Calculated properties

| Crystal | Space group | Case | Theory | N(E) within ~0.2 eV of EF [states/eV per atom] |
|---|---|---|---|---|
| tetragonal ZrNbAs | I4/mmm | biaxial ε∥ = -1.6%, (001) plane | AM05 | 0.541 |
| hexagonal Zr₆NiGa₂ | P6̄2m | P = 6 GPa | optB88-vdW | 1.074 |